Simulation summary

clean MgO(100), ordered monolayer of the carboxylic acid C7H6O2 (R-COOH → RCOO* + H*, R = phenyl, H* on a surface anion), 4.55 molecules/nm², 2 per cell | rev-vdW-DF2 | avg. no. of bonds to substrate 2 per molecule | mean d(O_mol–Mg_surf) 2.05 Å
4H-SiC (0001) bearing a single OH on each uppermost Si atom, ordered monolayer of the aminosilane C11H19NSi (O-H* + R-SiMe2(NMe2) → O-SiMe2R* + HNMe2, R = benzyl), 2.04 molecules/nm², 1 per cell | rev-vdW-DF2 (remark: on the hexagonally stacked one of this polytype's two terraces) | avg. no. of bonds to substrate 1 per molecule | adsorbate–surface Si–O bond length 1.68 Å
H-capped Si(111) (every first-layer Si bearing a single H), ordered monolayer of the alkene C8H3F5 (Si-H* + R-CH=CH2 → Si-CH2CH2R*, R = pentafluorophenyl), 2.61 molecules/nm², 1 per cell | rev-vdW-DF2 | avg. no. of bonds to substrate 1 per molecule | adsorbate–surface C–Si bond length 1.91 Å
clean rutile TiO$_2$(110) slab, ordered monolayer of the phosphonic acid C12H11O3P (R-PO(OH)2 → RPO3H* + H*, R = biphenyl-4-yl, H* on a surface anion), 5.23 molecules/nm², 2 per cell | rev-vdW-DF2 (remark: sensitive to the slab's thickness; not every molecule is bonded to the surface; protons moved, so the layer isn't quite the equation's product) | avg. no. of bonds to substrate 1 per molecule | mean d(O_mol–Ti_surf) 2.08 Å